First-principles data

- Sn2Si3 [Imm2]: GFN1-xTB (tight binding) atomic volume 26.0 Å^3/atom
- Sn4SiGe5 [Imm2], (001)-plane biaxial strain: +3%: LDA atomic volume 26.7 Å^3/atom
- elpasolite-type AlNaRb2F6: revPBE+D3(BJ) atomic volume 15.1 Å^3/atom
- ZrTiSiGe [Pmmm]: PBE atomic volume 17.3 Å^3/atom